First-principles data

K2CdGeSe3S (Cmc21) by PBEsol => conduction-band effective mass 0.47 m0
Ta2NbAsO10 (Cm) by PBEsol => conduction-band effective mass 1.00 m0
chalcopyrite CuAlSe2, -1.5% biaxial strain in the (100) plane by optB86b-vdW+U => conduction-band effective mass 0.14 m0
SiBr4 (I-43m) by r2SCAN => conduction-band effective mass 1.34 m0